| compound | symmetry | theory | result |
|---|---|---|---|
| LiBaCuF6 | P312 | DFT-r2SCAN | density of states effective mass for electrons 26 m_0; effective density of states for electrons at T = 300 K 3.3e+21 per cm³; CB1–CB2 separation within the CBM spin channel 0.00 eV; effective hole mass 12 m_0; valence band DOS mass 12 m_0; NV (300 K) 1.1e+21 per cm³ |
| Mg30CoFeO32 | P4/mmm | r2SCAN+U | density of states effective mass for electrons 12 m_0; effective density of states for electrons at T = 300 K 1e+21 per cm³; CB1–CB2 separation within the CBM spin channel 1.05 eV; ΔE from CBM to opposite-spin CBM 0.80 eV; valence band DOS mass 11 m_0; NV (300 K) 8.9e+20 per cm³ |
| Ba3Ga(BO3)3 | R-3 | DFT-r2SCAN | density of states effective mass for electrons 0.75 m_0; effective density of states for electrons at T = 300 K 1.6e+19 per cm³; energy separation between the two lowest conduction bands 0.77 eV; effective hole mass 12 m_0; valence band DOS mass 14 m_0; NV (300 K) 1.3e+21 per cm³ |
| bismuth telluride iodide (BiTeI) | P6_3mc | r2SCAN+rVV10 | density of states effective mass for electrons 0.42 m_0; effective density of states for electrons at T = 300 K 6.9e+18 per cm³; energy separation between the two lowest conduction bands 0.15 eV; effective hole mass 0.89 m_0; valence band DOS mass 1.9 m_0; NV (300 K) 6.6e+19 per cm³ |
| KCuPuBr5 | C2/c | r2SCAN+rVV10 | density of states effective mass for electrons 11 m_0; effective density of states for electrons at T = 300 K 8.5e+20 per cm³; CB1–CB2 separation within the CBM spin channel 0.00 eV; ΔE from CBM to opposite-spin CBM 1.71 eV; effective hole mass 7.2 m_0; valence band DOS mass 5.1 m_0 |
| Sn2BrCl3 | C2/m | r2SCAN+rVV10 | density of states effective mass for electrons 0.54 m_0; effective density of states for electrons at T = 300 K 9.9e+18 per cm³; energy separation between the two lowest conduction bands 0.78 eV; effective hole mass 3.5 m_0; valence band DOS mass 6.3 m_0; NV (300 K) 4e+20 per cm³ |
| BaV3O8 | P-1 | r2SCAN+U | density of states effective mass for electrons 3.6 m_0; effective density of states for electrons at T = 300 K 1.7e+20 per cm³; CB1–CB2 separation within the CBM spin channel 0.10 eV; ΔE from CBM to opposite-spin CBM 0.51 eV; effective hole mass 12 m_0; valence band DOS mass 9.8 m_0 |
| KNa2AlP2 | Ibam | r2SCAN+rVV10 | density of states effective mass for electrons 0.30 m_0; effective density of states for electrons at T = 300 K 4.1e+18 per cm³; energy separation between the two lowest conduction bands 0.23 eV; effective hole mass 1.2 m_0; valence band DOS mass 1.4 m_0; NV (300 K) 4e+19 per cm³ |
| GaAl(BO3)2 | R-3 | DFT-r2SCAN | density of states effective mass for electrons 1.3 m_0; effective density of states for electrons at T = 300 K 3.6e+19 per cm³; energy separation between the two lowest conduction bands 1.26 eV; effective hole mass 2.1 m_0; valence band DOS mass 4.5 m_0; NV (300 K) 2.4e+20 per cm³ |
| Ba8Zr3Sb4O24 | I4/mmm | DFT-r2SCAN | density of states effective mass for electrons 0.64 m_0; effective density of states for electrons at T = 300 K 1.3e+19 per cm³; energy separation between the two lowest conduction bands 0.54 eV; effective hole mass 3.0 m_0; valence band DOS mass 4.4 m_0; NV (300 K) 2.3e+20 per cm³ |
| K2TlInCl6 | R3 | r2SCAN+rVV10 | density of states effective mass for electrons 1.5 m_0; effective density of states for electrons at T = 300 K 4.8e+19 per cm³; energy separation between the two lowest conduction bands 1.83 eV; effective hole mass 1.9 m_0; valence band DOS mass 4.4 m_0; NV (300 K) 2.3e+20 per cm³ |
| RbKTcBr6 | P-31c | r2SCAN+rVV10 | density of states effective mass for electrons 8.1 m_0; effective density of states for electrons at T = 300 K 5.8e+20 per cm³; CB1–CB2 separation within the CBM spin channel 0.00 eV; effective hole mass 11 m_0; valence band DOS mass 12 m_0; NV (300 K) 9.8e+20 per cm³ |
| CsPa2Cl8 | P-1 | r2SCAN+rVV10 | density of states effective mass for electrons 6.7 m_0; effective density of states for electrons at T = 300 K 4.4e+20 per cm³; CB1–CB2 separation within the CBM spin channel 0.13 eV; ΔE from CBM to opposite-spin CBM 0.85 eV; valence band DOS mass 11 m_0; NV (300 K) 9.1e+20 per cm³ |
| C8H12Cl2O4 | P21/c | r2SCAN+rVV10 | density of states effective mass for electrons 14 m_0; effective density of states for electrons at T = 300 K 1.2e+21 per cm³; energy separation between the two lowest conduction bands 0.00 eV; effective hole mass 28 m_0; valence band DOS mass 17 m_0; NV (300 K) 1.7e+21 per cm³ |
| ZnSc2O4 | Fd-3m | DFT-r2SCAN | density of states effective mass for electrons 0.48 m_0; effective density of states for electrons at T = 300 K 8.4e+18 per cm³; energy separation between the two lowest conduction bands 0.54 eV; effective hole mass 1.9 m_0; valence band DOS mass 5.4 m_0; NV (300 K) 3.1e+20 per cm³ |
| ErY3S6 | R-3 | r2SCAN+rVV10 | density of states effective mass for electrons 4.6 m_0; effective density of states for electrons at T = 300 K 2.5e+20 per cm³; energy separation between the two lowest conduction bands 0.00 eV; effective hole mass 1.2 m_0; valence band DOS mass 1.9 m_0; NV (300 K) 6.4e+19 per cm³ |
| Rb4MgPu3O12 | Im-3m | DFT-r2SCAN | density of states effective mass for electrons 8.5 m_0; effective density of states for electrons at T = 300 K 6.2e+20 per cm³; CB1–CB2 separation within the CBM spin channel 0.00 eV; ΔE from CBM to opposite-spin CBM 1.12 eV; effective hole mass 1.3 m_0; valence band DOS mass 1.2 m_0 |
| BrF4·2HF | Pc | r2SCAN+rVV10 | density of states effective mass for electrons 15 m_0; effective density of states for electrons at T = 300 K 1.4e+21 per cm³; CB1–CB2 separation within the CBM spin channel 0.00 eV; effective hole mass 20 m_0; valence band DOS mass 18 m_0; NV (300 K) 1.9e+21 per cm³ |
| K2FeGeO4 | I-4 | r2SCAN+U | density of states effective mass for electrons 0.44 m_0; effective density of states for electrons at T = 300 K 7.3e+18 per cm³; CB1–CB2 separation within the CBM spin channel 0.91 eV; valence band DOS mass 36 m_0; NV (300 K) 5.4e+21 per cm³; VB1–VB2 splitting in the spin channel of the VBM 0.00 eV |
| Sr2TcO4 | I4/mmm | DFT-r2SCAN | density of states effective mass for electrons 1.3 m_0; effective density of states for electrons at T = 300 K 3.7e+19 per cm³; CB1–CB2 separation within the CBM spin channel 0.07 eV; effective hole mass 1.6 m_0; valence band DOS mass 3.7 m_0; NV (300 K) 1.8e+20 per cm³ |
| Ca2PF | Pmmn | DFT-r2SCAN | density of states effective mass for electrons 0.61 m_0; effective density of states for electrons at T = 300 K 1.2e+19 per cm³; energy separation between the two lowest conduction bands 0.24 eV; effective hole mass 0.46 m_0; valence band DOS mass 1.7 m_0; NV (300 K) 5.6e+19 per cm³ |
| C12H5Cl2N5O7 | P-1 | r2SCAN+rVV10 | density of states effective mass for electrons 8.2 m_0; effective density of states for electrons at T = 300 K 5.9e+20 per cm³; energy separation between the two lowest conduction bands 0.01 eV; effective hole mass 10 m_0; valence band DOS mass 11 m_0; NV (300 K) 8.7e+20 per cm³ |
| SrNp2N4 | I4_1/amd | DFT-r2SCAN | density of states effective mass for electrons 5.7 m_0; effective density of states for electrons at T = 300 K 3.4e+20 per cm³; CB1–CB2 separation within the CBM spin channel 0.00 eV; ΔE from CBM to opposite-spin CBM 0.56 eV; effective hole mass 2.8 m_0; valence band DOS mass 2.7 m_0 |
| Na2BiPuO6 | R3 | DFT-r2SCAN | density of states effective mass for electrons 8.7 m_0; effective density of states for electrons at T = 300 K 6.5e+20 per cm³; CB1–CB2 separation within the CBM spin channel 0.01 eV; effective hole mass 1.3 m_0; valence band DOS mass 1.5 m_0; NV (300 K) 4.8e+19 per cm³ |
| strontium nickel tungstate (Sr2NiWO6) | C2/m | r2SCAN+U | density of states effective mass for electrons 6.1 m_0; effective density of states for electrons at T = 300 K 3.8e+20 per cm³; CB1–CB2 separation within the CBM spin channel 0.05 eV; effective hole mass 3.6 m_0; valence band DOS mass 4.9 m_0; NV (300 K) 2.7e+20 per cm³ |
| BaAgSb | P6_3/mmc | r2SCAN+rVV10 | density of states effective mass for electrons 0.98 m_0; effective density of states for electrons at T = 300 K 2.4e+19 per cm³; energy separation between the two lowest conduction bands 0.15 eV; effective hole mass 0.16 m_0; valence band DOS mass 0.31 m_0; NV (300 K) 4.2e+18 per cm³ |
| Tl2CeUO6 | Fm-3m | DFT-r2SCAN | density of states effective mass for electrons 28 m_0; effective density of states for electrons at T = 300 K 3.6e+21 per cm³; energy separation between the two lowest conduction bands 0.09 eV; effective hole mass 0.73 m_0; valence band DOS mass 2.0 m_0; NV (300 K) 6.9e+19 per cm³ |
| Sr2Cr2O7 | P-1 | r2SCAN+U | density of states effective mass for electrons 8.2 m_0; effective density of states for electrons at T = 300 K 5.9e+20 per cm³; CB1–CB2 separation within the CBM spin channel 0.00 eV; ΔE from CBM to opposite-spin CBM 0.83 eV; effective hole mass 14 m_0; valence band DOS mass 6.9 m_0 |
| MgNbF6 | C2/m | DFT-r2SCAN | density of states effective mass for electrons 12 m_0; effective density of states for electrons at T = 300 K 1.1e+21 per cm³; CB1–CB2 separation within the CBM spin channel 0.00 eV; ΔE from CBM to opposite-spin CBM 0.48 eV; valence band DOS mass 25 m_0; NV (300 K) 3.2e+21 per cm³ |
| C12H10O4PbS2 | C2/c | r2SCAN+rVV10 | density of states effective mass for electrons 5.8 m_0; effective density of states for electrons at T = 300 K 3.5e+20 per cm³; energy separation between the two lowest conduction bands 0.00 eV; effective hole mass 13 m_0; valence band DOS mass 13 m_0; NV (300 K) 1.1e+21 per cm³ |
| MoBr3 | P63/mcm | r2SCAN+U+rVV10 | density of states effective mass for electrons 6.2 m_0; effective density of states for electrons at T = 300 K 3.9e+20 per cm³; CB1–CB2 separation within the CBM spin channel 0.00 eV; effective hole mass 3.6 m_0; valence band DOS mass 5.0 m_0; NV (300 K) 2.8e+20 per cm³ |
| stillwellite-type calcium borophosphate | - | DFT-r2SCAN | density of states effective mass for electrons 0.53 m_0; effective density of states for electrons at T = 300 K 9.7e+18 per cm³; energy separation between the two lowest conduction bands 0.80 eV; effective hole mass 1.5 m_0; valence band DOS mass 3.1 m_0; NV (300 K) 1.4e+20 per cm³ |